DFT results

ZnInGaO4 in R3m, B on Ga's site
functional: DD-RSH-CAM
closest boron–oxygen distance, charge state +2: 1.45 Å
B dopant offset from the lattice site at q = +2: 0.51 Å
closest boron–oxygen distance, charge state +1: 1.47 Å
B dopant offset from the lattice site at q = +1: 0.45 Å
closest boron–oxygen distance, charge state 0: 1.48 Å
B dopant offset from the lattice site at q = 0: 0.44 Å

alpha-Al₂O₃, B on the Al site
functional: DD-RSH-CAM
closest boron–oxygen distance, charge state 0: 1.40 Å
B dopant offset from the lattice site at q = 0: 0.84 Å
closest boron–oxygen distance, charge state -2: 1.59 Å
B dopant offset from the lattice site at q = -2: 1.37 Å

Y₃Al₅O₁₂ garnet, B on the Y site
functional: HSE
closest boron–oxygen distance, charge state +3: 1.49 Å
B dopant offset from the lattice site at q = +3: 1.05 Å
closest boron–oxygen distance, charge state +1: 1.38 Å
B dopant offset from the lattice site at q = +1: 1.56 Å
closest boron–oxygen distance, charge state 0: 1.38 Å
B dopant offset from the lattice site at q = 0: 1.55 Å

wurtzite BeO, B interstitial
functional: HSE
remark: the guest may have taken a host atom's site
closest boron–oxygen distance, charge state +3: 1.45 Å